Crystal; System; Theory; Remark; Result
clean Cu(111) surface after uptake of 6.1 Cl atoms/nm²; reaction 1/2 Cl2(g) → Cl(surface), A = 0.66 nm² per surface cell; rev-vdW-DF2//r2SCAN+rVV10; r2SCAN+rVV10 missed its lab check; "average reaction energy from zero to this coverage -1.96 eV; incremental reaction energy, averaged from 4.6 per nm² up to this coverage -2.00 eV"
3L InSe (AbbA BccB CaaC); bottom-up stacking notation, uppercase anions, clamped-ion calculation with symmetric dual-gate doping and 300 K carriers; DFT (LDA); "not checked against measurements; rough if the carriers fill a light pocket"; "height of the Fermi level above the top of the valence band at 3×10¹³ holes per square centimeter 15 meV; height of the Fermi level above the top of the valence band at 1×10¹³ holes per square centimeter 51 meV; height of the Fermi level above the top of the valence band at 0.3×10¹³ holes per square centimeter 84 meV; Fermi level relative to the conduction band minimum at an electron density of 0.3×10¹³ cm⁻² 73 meV; Fermi level relative to the conduction band minimum at an electron density of 1×10¹³ cm⁻² 155 meV; Fermi level relative to the conduction band minimum at an electron density of 3×10¹³ cm⁻² 431 meV"